An aluminum-for-titanium substitution (Al_{Ti}) in anatase TiO₂ (spin magnetic moments of 1 and 0 μB in charge states 0 and -1, respectively) was studied in HISS (remark: the same atoms are lower as another defect), where its mass-weighted lattice relaxation ΔQ between the 0 and -1 charge states equals 2.33 amu^½ Å and its largest shift in atomic position between the relaxed 0 and -1 charge states equals 0.22 Å.
Within r2SCAN+rVV10, initially bare NiAl(110), after adsorbing 17.3 N per nm² (0.92 nm² cell) (remark: a rebuilt layer, which a real surface needn't reach; from a provisional projection; r2SCAN+rVV10's magnetism here may be an artefact) is found to have a mean Al–Ni back-bond ICOHP on the unmodified surface (bonds that stay intact, surface Al later lifted and bonded to 3 added N) of -1.51 eV.
Within DD-r2SCAN, an aluminum-for-silicon substitution neighboring a hydrogen interstitial (Al_{Si}–Hᵢ) in 3C-SiC (space group F-43m, no. 216) (ground-state structure at each charge state q) (remark: not checked against measurements) is found to have a V_rel (q = 0) of 6.0 Å3, a lower bound over defect orientations of the formation energy change per unit tensile biaxial strain in the (001) plane, defect charge 0 of -136 meV/%, an upper bound over defect orientations of the formation energy change per unit tensile biaxial strain in the (001) plane, defect charge 0 of -82 meV/%, a dE_f/dε for uniaxial stress ∥ [110] (ε > 0 in tension, q = 0, min. over orientations) of -93 meV/% and a highest slope of formation energy vs. tensile strain among defect orientations, uniaxial stress along [110], charge 0 of -21 meV/%.
H loss from SiH₃N(CH₃)₂* to give SiH₂N(CH₃)₂* and H* on the Si-terminated (10-12) facet of NbSi₂ already carrying 13.7 Si adatoms per nm² (supercell area of 1.53 nm²) was studied in optB88-vdW//rev-vdW-DF2 (remark: the same calculation in rev-vdW-DF2 missed its lab check on clean surfaces' barriers; the layer has a lower arrangement that the search missed; the barrier may be too high, as the path starts above the reactants' lowest state; it binds differently on the clean surface), where its transition-state energy relative to that on the clean surface, both referenced to the gas phase equals 1.43 eV.
Within HSE06 at r2SCAN's lattice, an aluminum-for-silicon substitution neighboring a vacant oxygen site (Al_{Si}–Va_{O}) in zircon-type HfSiO₄ (charge 0, Cs symmetry, local vibrational mode: the highest of 2, in a phonon gap) (remark: its lab check passed, but had no case like this) is found to have a harmonic vibrational frequency of 831 cm-1.
Within r2SCAN with semicore states, an O atom (bonded to 2 In and 1 Ga at 1.89 to 2.04 Å) in amorphous In-Ga oxide (In:Ga = 2:1) (defect-free, quenched sample 6) (remark: such values missed their lab check; a learned potential made the glass) is found to have a ¹⁷O quadrupole coupling constant (C_Q) of 5.66 MHz.
The etch step PF3(g) → F (on 1 Ge) + PF2 (on 1 O) (PF3 breaking its P-F bond) on clean (110) face of GeO₂ in the tetragonal rutile structure (cell area 1.07 nm²) was studied in HSE06-D3(BJ)//r2SCAN+rVV10 (remark: not checked against measurements; sensitive to the slab's thickness), where its E_act (adsorbed reactants → TS) equals 0.89 eV, its ETS (relative to separated reactants) equals 0.12 eV, its activation energy of the reverse reaction equals 1.55 eV and its overall reaction barrier, taken as the greatest climb from any state to one after it equals 0.89 eV.
The recoil ejection of MoCl2 from the surface of (110) surface of molybdenum, initially bare, with 7.2 chlorine atoms added per square nanometer (kick along the outward normal to the group MoCl2 as a whole with ligands that it shared with its neighbours, which has 10 Mo-Mo and 4 Cl-Mo bonds to the surface and whose Mo lies 1.90 Å below the highest atom, 0.84 nm² cell at 0 K) was studied in RPBE on r2SCAN geometries (remark: the same calculation in r2SCAN missed its lab check on differences between elements' cohesive energies), where its unrelaxed binding energy of MoCl₂ (cost of removal as a neutral unit, all atoms fixed) equals 8.84 eV.
A carbon-for-aluminum substitution (C_{Al}) in 2H-AlN (charge state +2, Cs symmetry) was studied in PBEsol at r2SCAN's lattice, where its mean C–N distance (defect C to 3 N neighbours) equals 1.414 Å.
Within r2SCAN+rVV10, a free-standing (112) film of 8 cation layers cut from tetragonal (P42/nmc) HfO2 (indexed on a 3.6 × 3.6 × 5.2 Å cell, with 1 NH3 taken up on each face per 36 Å² cell) (remark: not checked against measurements; it may have no barrier to the lower form; sensitive to the arrangement of H; only metastable) is found to have a cation interlayer relaxation Δd_1,2 vs. bulk (counted from the higher-E_vac surface) of -9.5 %, a cation interlayer relaxation Δd_2,3 vs. bulk (counted from the higher-E_vac surface) of 4.5 %, a cation interlayer relaxation Δd_3,4 vs. bulk (counted from the higher-E_vac surface) of -0.4 %, a cation interlayer relaxation Δd_4,5 vs. bulk (counted from the higher-E_vac surface) of 0.9 %, a cation interlayer relaxation Δd_5,6 vs. bulk (counted from the higher-E_vac surface) of 0.0 % and a cation interlayer relaxation Δd_6,7 vs. bulk (counted from the higher-E_vac surface) of 4.9 %.
a freestanding β-phase ZrNCl monolayer with one N atom replaced by P was studied in r2SCAN+rVV10 + spin-orbit coupling (remark: one charge is never the lowest in HSE06 (negative U); such values missed their lab check), where its (+/2+) defect level above the top of the valence band equals 1.31 eV, its (+/2+) defect level below the bottom of the conduction band equals 0.88 eV, its ε(+2/+1) − E_vac equals -5.63 eV, its (0/+) defect level above the top of the valence band equals 0.42 eV, its donor ionization energy (0/+) equals 1.77 eV and its ε(+1/0) − E_vac equals -6.53 eV.
a parallel-plate capacitor of wurtzite-type Al₀.₆₇Sc₀.₃₃N(0001) with both Nb(111) plates grounded (8-cation-layer monodomain film, minority cations ordered in zigzag chains, sharp interfaces, bcc Nb electrodes strained to the film lattice) was studied in r2SCAN+rVV10 (remark: not checked against measurements; the electrode is strained by up to 5.3%), where its P⊥ (E = 0, mid-film structure, vs. layered hexagonal) equals 106.0 μC/cm², its electric flux density at the center of the film equals 105.3 μC/cm² and its out-of-plane strain at the film center relative to bulk with the same in-plane lattice parameters equals 0.0 %.